Computed values

| Formula | System | Method | Remark | Result |
|---|---|---|---|---|
| AlF3 adsorbed on RuAl(110) exposing both Al and Ru atoms | - | rev-vdW-DF2 | this method missed its lab check on binding energies | ΔG_ads (harmonic approximation, 200 °C, 10 Pa) -0.43 eV; ΔG_ads (harmonic approximation, 300 °C, 10 Pa) -0.19 eV; ΔG_ads (harmonic approximation, 400 °C, 10 Pa) 0.06 eV |
| CH2NCCH on the Al/Cu-terminated η2-CuAl(001) surface, with a the longest and b the shortest cell axis | - | r2SCAN+rVV10//rev-vdW-DF2 | the same calculation in rev-vdW-DF2 missed its lab check on binding energies | ΔG_ads (harmonic approximation, 200 °C, 10 Pa) -2.23 eV; ΔG_ads (harmonic approximation, 300 °C, 10 Pa) -1.94 eV; ΔG_ads (harmonic approximation, 400 °C, 10 Pa) -1.64 eV |
| HN(CH3)2 on the Al-terminated (10-11) surface of Ni2Al3 | - | optB88-vdW//rev-vdW-DF2 | the same calculation in rev-vdW-DF2 missed its lab check on binding energies | ΔG_ads (harmonic approximation, 200 °C, 10 Pa) -0.07 eV; ΔG_ads (harmonic approximation, 300 °C, 10 Pa) 0.19 eV; ΔG_ads (harmonic approximation, 400 °C, 10 Pa) 0.44 eV |
| CH3NCH2 adsorbed on the Al/Cu-terminated (101) surface of θ-CuAl2 | - | optB88-vdW//rev-vdW-DF2 | the same calculation in rev-vdW-DF2 missed its lab check on binding energies | ΔG_ads (harmonic approximation, 200 °C, 10 Pa) -0.27 eV; ΔG_ads (harmonic approximation, 300 °C, 10 Pa) 0.01 eV; ΔG_ads (harmonic approximation, 400 °C, 10 Pa) 0.28 eV |
| CH3 on the Mo/Si-terminated (110) surface of tetragonal MoSi2 | - | optB88-vdW//rev-vdW-DF2 | the same calculation in rev-vdW-DF2 missed its lab check on binding energies | ΔG_ads (harmonic approximation, 200 °C, 10 Pa) -0.73 eV; ΔG_ads (harmonic approximation, 300 °C, 10 Pa) -0.48 eV; ΔG_ads (harmonic approximation, 400 °C, 10 Pa) -0.23 eV |
| SiI3OCH(CH3)2 adsorbed on Ti5Si3(0001) exposing both Si and Ti atoms | - | r2SCAN+rVV10//rev-vdW-DF2 | the same calculation in rev-vdW-DF2 missed its lab check on binding energies; run without spin, with rev-vdW-DF2's change with spin added; the program warned about an electronic state; an adsorbate has partly split | ΔG_ads (harmonic approximation, 200 °C, 10 Pa) -1.82 eV; ΔG_ads (harmonic approximation, 300 °C, 10 Pa) -1.52 eV; ΔG_ads (harmonic approximation, 400 °C, 10 Pa) -1.22 eV |
| AlH2F adsorbed on Al-terminated D023-ZrAl3(110) | - | rev-vdW-DF2 | this method missed its lab check on binding energies | ΔG_ads (harmonic approximation, 200 °C, 10 Pa) -0.76 eV; ΔG_ads (harmonic approximation, 300 °C, 10 Pa) -0.50 eV; ΔG_ads (harmonic approximation, 400 °C, 10 Pa) -0.24 eV |
| Ru(Me-amd)2(CO)2 adsorbed on Ru(0001) | Me-amd: N,N'-dimethylacetamidinate | rev-vdW-DF2 | this method missed its lab check on binding energies | ΔG_ads (harmonic approximation, 200 °C, 10 Pa) -2.72 eV; ΔG_ads (harmonic approximation, 300 °C, 10 Pa) -2.29 eV; ΔG_ads (harmonic approximation, 400 °C, 10 Pa) -1.87 eV |
| CHCCHO on Rh(100) | - | r2SCAN+rVV10//rev-vdW-DF2 | the same calculation in rev-vdW-DF2 missed its lab check on binding energies | ΔG_ads (harmonic approximation, 200 °C, 10 Pa) -3.10 eV; ΔG_ads (harmonic approximation, 300 °C, 10 Pa) -2.79 eV; ΔG_ads (harmonic approximation, 400 °C, 10 Pa) -2.49 eV |
| adsorbed SiH3N(C(CH3)(NCH(CH3)2))(CH(CH3)2) on CoSi2(110) (Co/Si termination) | - | r2SCAN+rVV10//rev-vdW-DF2 | the same calculation in rev-vdW-DF2 missed its lab check on binding energies; a lower, chelated state may have been missed; some starts fell apart, so it may be short-lived | ΔG_ads (harmonic approximation, 400 °C, 10 Pa) 1.28 eV |
| Ti(CH3CH(CH3)O)4 adsorbed on Si-terminated C54-TiSi2(111) | - | optB88-vdW//rev-vdW-DF2 | the same calculation in rev-vdW-DF2 missed its lab check on binding energies | ΔG_ads (harmonic approximation, 200 °C, 10 Pa) -0.47 eV; ΔG_ads (harmonic approximation, 300 °C, 10 Pa) -0.12 eV; ΔG_ads (harmonic approximation, 400 °C, 10 Pa) 0.22 eV |